{"formula": "Ni_5 cluster on the clean m-HfO2(-111) surface", "case": "lowest form found, unreacted with the surface", "xc": "r2SCAN+rVV10", "remark": "this method missed its lab check; the program warned about an electronic state", "energy per metal atom referenced to the bulk phase of the metal [eV]": 1.53, "E_b = (E_slab + n E_atom − E_cluster/slab)/n [eV]": 3.32, "E_3 + E_2 − E_N (adsorbed clusters, N the total number of atoms) [eV]": 1.57}
{"formula": "W_5 on Si(111):CH3, one CH3 per outermost Si atom", "case": "lowest form found, unreacted with the surface", "xc": "rev-vdW-DF2", "remark": "the same calculation in r2SCAN+rVV10 missed its lab check", "energy per metal atom referenced to the bulk phase of the metal [eV]": 3.91, "E_b = (E_slab + n E_atom − E_cluster/slab)/n [eV]": 4.82}
{"formula": "a 6-atom Pd cluster on α-cristobalite SiO2(101) with 4.9 single silanols per nm²", "case": "lowest form found, unreacted with the surface", "xc": "r2SCAN+rVV10", "remark": "this method missed its lab check; may include a change of the surface itself; this method wrongly makes the bulk metal magnetic", "energy per metal atom referenced to the bulk phase of the metal [eV]": 1.94}
{"formula": "Pt6 cluster on freestanding monolayer MoS2 with one in 16 top S atoms missing", "case": "lowest form found, unreacted with the surface", "xc": "r2SCAN+rVV10", "remark": "this method missed its lab check", "energy per metal atom referenced to the bulk phase of the metal [eV]": 1.42, "E_b = (E_slab + n E_atom − E_cluster/slab)/n [eV]": 4.69}
{"formula": "a 5-atom Au cluster on TiN(111), with a full layer of O in the places of the next N", "case": "lowest form found, unreacted with the surface", "xc": "GGA-PBEsol", "remark": "the same calculation in r2SCAN+rVV10 missed its lab check; a larger cell may hold a lower, longer shape; an idealized termination", "energy per metal atom referenced to the bulk phase of the metal [eV]": 1.44, "E_b = (E_slab + n E_atom − E_cluster/slab)/n [eV]": 2.29}